We ran HSE06-D3//r²SCAN+rVV10 on NF₃ adsorbed on the α-cristobalite SiO₂ (101) surface with 2.4 OSiMe3 nm⁻² and 2.4 OH nm⁻² (0.61 intact molecules per nm²) (remark: not checked against measurements; one of several forms of this termination; at best metastable, as a reacted form is lower in r2SCAN+rVV10) and found that its adsorption energy, negative when adsorption is favourable is -0.13 eV. We ran r²SCAN on HSE06 geometries on the V_Si–Al_Si center in c-silicon (charge -1, spin 1, about D3d symmetry, nucleus: Si with 3 Si at 2.35 to 2.41 Å and 1 Al at 2.76 Å, with the most spin, mean of 6 alike) (remark: the ground state is unsure; the isotropic part lacks core polarization) and found that its ²⁹Si isotropic hf coupling (A_xx + A_yy + A_zz)/3 is -88.9 MHz and its anisotropic part b of the silicon-29 hyperfine interaction (where A∥ = a + 2b) is -9.80 MHz. When one Mg atom filling a single Cu vacancy 1.0 Å beneath the Al-terminated (001) facet of CuAl₂ (θ) is calculated with rev-vdW-DF2, the signed vertical distance of Mg above the clean slab's top atoms is -0.45 Å, the off-site relaxation distance of magnesium is 0.63 Å, the r(Mg–nearest Al) is 2.71 Å, the r(Mg–nearest Cu) is 2.86 Å, the q_Bader(Mg) is 1.34 e and the max. host atom displacement is 1.11 Å. When the reaction Si-O + HF → Si-F + H-O of one molecule with one Si-O bond in amorphous SiO₂ containing one OH for every six silicon atoms (simulated as Si₃₆O₇₅H₆) (single typical site: bond length 1.61 Å, Si under attack with 4 O neighbors, departing O with 2 Si neighbors and a bond angle of 156°) is calculated with rev-vdW-DF2 on r²SCAN+rVV10 geometries (remark: the same calculation in r2SCAN+rVV10 missed its lab check on reaction energies; the glass is a bond-switching model; the attacked bond doesn't fully break), the E(product) − E(empty glass) − E(free molecule) is 0.04 eV.